We ran r²SCAN+rVV10 on r²SCAN geometries on (111) cleavage through a layer of substitutional Be on Al sites in aluminium [Fm-3m] (beryllium sheet concentration 3.63/nm², equivalent to 1 in every 4 primitive planar cells, neutral supercell, split at an interlayer distance of 2.30 Å) (remark: not checked against measurements) and found that its change in the rigid work of separation per Be atom (from the pure crystal's) is 0.26 eV, its peak traction (in rigid separation, estimated at r2SCAN's peak opening) is 15.3 GPa and its relative change in the peak traction (from the pure crystal's, estimated at r2SCAN's peak opening) is 9.0 %.

When (111) cleavage through a layer of substitutional Be on Cu sites in copper [Fm-3m] (beryllium sheet concentration 4.52/nm², equivalent to 1 in every 4 primitive planar cells, neutral supercell, split at an interlayer distance of 2.06 Å) is calculated with RPBE on rescaled r²SCAN geometries (remark: not checked against measurements), the change in the rigid work of separation per Be atom (from the pure crystal's) is 0.26 eV, the peak traction (in rigid separation, estimated at r2SCAN's peak opening) is 18.5 GPa and the relative change in the peak traction (from the pure crystal's, estimated at r2SCAN's peak opening) is 6.5 %.